Computed values

compound & case & method & remark & zinc-67 quadrupolar coupling C_Q [MHz] & quadrupolar asymmetry \\
\hline
amorphous Ga-Zn oxide (Ga:Zn = 1:1) & Zn atom (bonded to 5 O; 3.71 Å from the defect) at interstitial H (charge -1; as H on metal; nearest metals Zn at 1.6 Å, Ga at 2.6 Å, Zn at 2.6 Å, Zn at 3.0 Å and Ga at 3.1 Å) & r2SCAN & such values missed their lab check; a learned potential made the glass; usually not the lowest form at this charge & 15.3 & 0.40 \\